Computed values

Task: estimate the PBEsol on r²SCAN geometries result for one impact of a neutral 25 eV H atom on F-terminated Si(100)-(2×1) (one F per dimer atom) (incident along the normal, on a line that passes 1.31 Å from Si 2.5 Å below the top and 0.63 Å from Si 3.9 Å below the top, slab at 0 K, at the moment of the greatest force on the projectile) (remark: not checked against measurements; one trajectory, not a mean).
Answer: potential energy V (zero for the slab at rest with the projectile far away) 18.09 eV

Q: What does optB88-vdW//rev-vdW-DF2 give for the splitting of cyclo[CH$_2$CHCHCHCHCHCHCH] into cyclo[CCH$_2$CHCHCHCHCHCH] and atomic hydrogen on silicon-terminated PtSi(011) (all species adsorbed, axes b < a < c) (remark: the same calculation in rev-vdW-DF2 missed its lab check)?
A: The E$_a$ from the adsorbed reactant is 1.11 eV.

Task: estimate the r²SCAN on r²SCAN+rVV10 geometries result for reacted H2S (split into SH (on Mg) and H (on O)) on bare MgO(100) (coverage 0.71 per nm²) (remark: other products may be lower).
Answer: vacuum level with the adsorbate relative to that of the adsorbate-free surface 0.78 eV

Task: estimate the PBEsol on HSE06 geometries result for the point defect $\mathrm{Fe_{i}}$ in alpha-alumina (space group No. 167) (charge +1, spin 3/2, about Ci symmetry, nucleus: Al with 6 O at 1.84 to 2.03 Å and 1 Fe at 2.19 Å, 2.19 Å from the atom with the most spin, mean of 2 alike) (remark: the isotropic part lacks core polarization).
Answer: isotropic hyperfine parameter a for ²⁷Al -22.6 MHz and axial part b of the aluminum-27 hyperfine interaction (A∥ = A$_{iso}$ + 2b) 0.89 MHz

Task: estimate the optB88-vdW//r²SCAN+rVV10 result for the reaction imidazole → C3H3N2* + H* (by C-H scission) on bare Mo(110) (1.12 nm² cell) (remark: not checked against measurements).
Answer: reaction energy from the separated reactants to the adsorbed products, with the surface annealed -2.82 eV

Task: estimate the RPBE result for Li (space group Fm-3m) (remark: not checked against measurements).
Answer: electron-phonon coupling strength λ 0.367, electron–phonon transport coupling parameter 0.370 and logarithmically averaged phonon energy ħω_log 18.9 meV
In the lab, Li (phase not stated) shows an electron–phonon coupling constant of 0.41 (empirical, from tunnelling, Tc and specific heat).

Task: estimate the harmonic transition-state theory on RPBE//rev-vdW-DF2 result for *TiI4 + *AlH3 → *AlH3I + *TiI3 on Al-terminated Al3Ti(110) (remark: no saddle was found on the path).
Answer: log10 of the forward rate coefficient in s⁻¹ per surface site at 200 °C, for unit coverages of the reactants 6.1, log10 of the forward rate coefficient in s⁻¹ per surface site at 300 °C, for unit coverages of the reactants 7.5, log10 of the forward rate coefficient in s⁻¹ per surface site at 400 °C, for unit coverages of the reactants 8.5 and log10 of the reverse reaction rate per site in s⁻¹ at unit coverages and 300 °C 5.7

Q: What does r²SCAN+rVV10 give for polar orthorhombic (Pca21) ZrO$_2$ with Ga on 12.5% of the cation sites and Ta on 12.5% of the cation sites (cell and ions relaxed to zero stress, single Zr$_{24}$Ga$_4$Ta$_4$O$_{64}$ SQS cell, single-domain state, 1 along the long axis, 3 along P measured from the fluorite phase) (remark: not checked against measurements; linear only in small strains; functionals disagree widely)?
A: The piezoelectric tensor component e$_{33}$ is -3.92 C/m2.